According to RPBE//rev-vdW-DF2, CH3CHI on Br-precovered Mo(110) (5.3 Br/nm²) (1.12 nm² cell) (remark: the same calculation in rev-vdW-DF2 missed its lab check on clean surfaces; an adsorbed state may be short-lived) has a formation energy (gas-phase references: CH4, HI, H2) of 3.94 eV.